## Ir(100) with adsorbed Ir(C2H4)
RPBE//rev-vdW-DF2 results
remark: the same calculation in rev-vdW-DF2 missed its lab check
formation energy w.r.t. Ir(s) + CH4(g) + H2(g): 1.69 eV

## cyclo-CCHCH(O)CHCH_ads at the Rh(100) surface
r2SCAN+rVV10//rev-vdW-DF2 results
remark: the same calculation in rev-vdW-DF2 missed its lab check
ΔE_form with H2O, CH4 and H2 gases as the energy reference: 5.61 eV